Computed values

Crystal	System	Functional	Remark	Result
amorphous SiO2 with 4.1 Si-CH3 per nm²	C atom (in a molecule with no bond to the surface; bonded to 3 H and C; 3.5 Å above the adsorbate-free surface's top heavy atom; one of 2 alike) of intact adsorbed (3-aminopropyl)triethoxysilane, coverage 0.69 per nm²	HSE06 ΔSCF on r2SCAN+rVV10 geometries	its lab check passed, but had no case like this; one small patch, and a learned potential made the glass	C 1s core-level binding energy (CLBE, from the surface's pre-adsorption vacuum level, aligned to one measured peak) 290.15 eV
Ru(0001), with a quarter layer of O in hcp hollows (2×2)	C atom (in C9H9O3Ru; bonded to O and Ru, and to 3 Ru of the surface; one of 2 alike) of the adsorbed product of the step Ru(dmbd)(CO)3 → C9H9O3Ru* + H* (Ru(dmbd)(CO)3 dissociates at a C-H bond of one of the diene's methyls; dmbd = 2,3-dimethylbutadiene), coverage 0.99 per nm²	RPBE ΔSCF on r2SCAN+rVV10 geometries	its lab check passed, but had no case like this; the product may have lower forms	C 1s core-electron binding energy (CEBE) from EF on a scale anchored to one measured line 285.49 eV